Calculated properties

## LiCo3O4 (#65), under an applied pressure of 20 GPa
DFT (LDA) results
N(E) within ~0.2 eV of EF: 0.455 states/eV per atom
spin polarization P close to the Fermi level: -4.86 %
maximum site-projected spin moment: 0.274 μB

## Mo4SSeTe6 (#6), ε_[010] = +1%, uniaxial
PBE+D3(BJ) results
calculated minimum direct energy gap: 0.700 eV

## InGaAl2O6 (#146)
RPBE results
hole effective mass mh* harmonically averaged over directions: 1.838 mₑ

## BaCrO2 (#123), under biaxial strain of -2% in the (001) plane
PBE+U results
magnetic moment per atom: 0.0 μB/atom